Simulation summary

| compound | space group | system | method | remark | result |
|---|---|---|---|---|---|
| 4H-SiC | P63mc | Cl on C's site next to a vacancy of Si, on the hexagonal site of C and the quasi-cubic site of Si, net spin 2 μB at charge +1 and 1 μB at charge 0 | HISS | the spin is unsure; such barriers missed their lab check, and real ones can be far lower | Marcus capture barrier (electron capture at charge +1) 1.14 eV; Marcus capture barrier (hole capture at charge 0) 1.15 eV |
| the product complex of the gas-phase abstraction SiH(N(CH3)2)3 + F → SiH(N(CH2)(CH3))(N(CH3)2)2 + HF | - | doublet | ωB97X-D3(BJ) | - | entropy at 298 K and 1 bar relative to the separated reactants -106.7 J/(mol K); total Hirshfeld charge on the first reactant's atoms 0.26 e; net spin population on the first reactant's atoms 0.94 |
| isolated Cu adatom on Al(111) under 1.5% biaxial compressive strain | - | - | transition-state theory on RPBE with r2SCAN+rVV10's prefactor | not checked against measurements; the prefactor is assumed, and may be tenfold off | rate per path of exchange with a surface atom (25 °C) 1000 s⁻¹; rate per path of exchange with a surface atom (100 °C) 78000 s⁻¹; rate per path of exchange with a surface atom (250 °C) 1.1e+07 s⁻¹; rate per path of exchange with a surface atom (400 °C) 1.7e+08 s⁻¹ |
| CH3CHI adsorbed on Ru(0001) with a precoverage of 2.9 PF3 nm⁻² | - | slab cell with a surface area of 1.02 nm² | optB88-vdW//rev-vdW-DF2 | the same calculation in rev-vdW-DF2 missed its lab check on clean surfaces; an adsorbed state may be short-lived | formation energy (against CH4(g), HI(g) and H2(g)) 1.76 eV; change in adsorption energy from the clean surface (positive if weaker) -0.24 eV |
| Cl interstitial in amorphous In2O3 | - | where at charge -1 it settles as chloride, Cl forming 2.46 Å and 2.93 Å bonds to In, Fermi level at the bottom of the conduction band, ½Cl2 as the reference state | HISS | a learned potential made the glass; not checked against measurements; one site in one model; includes a lasting rearrangement of the glass | formation energy (charge -1) -0.66 eV |
| GaN(10-10) terminated by one F per top Ga and one H per top N, with 6.1 N/nm² substituted by 3 F apiece | - | 0.99 nm² slab cell | rev-vdW-DF2//r2SCAN+rVV10 | - | shift of the vacuum level from the unmodified surface (against the potential deep in the slab) 0.36 eV |
| scission of surface-bound RuH(PF3)3 into surface-bound RuH(PF3)2 and PF3 on the Al/Ru termination of RuAl(110) | - | - | rev-vdW-DF2 | this method puts whole depositions too far uphill | reaction energy (each species adsorbed separately) -0.53 eV |
| p(2×2) asymmetric-dimer phase of clean Si0.5Ge0.5(100) | - | N atom (in FN; bonded to F, and to Si and Ge of the surface) of reacted NF3 (split into FN (on Ge and Si), F (on Si) and F (on Ge)), adsorbed at an areal density of 0.82/nm² | r2SCAN ΔSCF on r2SCAN+rVV10 geometries | not checked against measurements; one random arrangement of the alloy; other products may be lower | initial-state part of the N 1s shift (relative to N bonded to 3 F in gaseous NF3) -6.07 eV |
| amorphous In-Ga-Zn oxide (In:Ga:Zn = 1:4:1) | - | Ga atom (neighbours O at 1.84, 1.84, 1.85 and 1.86 Å; nearest metal Zn at 3.02 Å; 2.39 Å from the defect) at interstitial H (charge +1; as a hydroxyl; nearest metals Ga at 2.4 Å, Zn at 2.5 Å, Ga at 3.1 Å, Ga at 3.2 Å and Ga at 3.3 Å) | r2SCAN ΔSCF | not checked against measurements; a learned potential made the glass; includes a lasting rearrangement of the glass; without the cell's charged background, about 0.2 eV higher per unit of positive charge | core-level Ga 2p binding-energy shift (relative to its element's mean in the defect-free film) 0.51 eV |
| PH3/a-Al2O3, clean amorphous surface | - | not dissociated, surface concentration 0.90E14 cm-2 | HSE06-D3//r2SCAN+rVV10 | not checked against measurements; one small patch, and a learned potential made the glass | adsorption energy (negative if bound) -0.93 eV |
| InGaZnO4 | - | recoiling O atom, layered, Ga/Zn-ordered structure, axes b < a < c, bonded to 2 Ga and 2 Zn, 182-atom cell at 0 K, kicked about 3° off [-100], 58° from pointing at a bonded neighbour, on a line that passes 0.5 Å from the Ga atom 3.9 Å ahead | r2SCAN molecular dynamics | may be off, as a trajectory didn't conserve energy well | farthest excursion of the struck atom (after a recoil of 22.6 eV) 4.14 Å; farthest excursion of the struck atom (after a recoil of 24.8 eV) 4.28 Å |
| clean W(110) surface | - | Co atom (in C11H10Co2O5; bonded to 5 C and Co, and to W of the surface) of the adsorbed product of the step CCTBA → CO* + C11H10Co2O5* (CCTBA dissociates at its Co-C bond), adsorbed at an areal density of 0.88/nm² | r2SCAN on r2SCAN+rVV10 geometries | the product may have lower forms | Bader charge of Co (ground state) 0.42 e; Bader charge of Co (with the core hole, counting its charge) 0.30 e; adsorbate's gain of Bader electrons with the core hole (which overstates the charge transfer) 0.99 |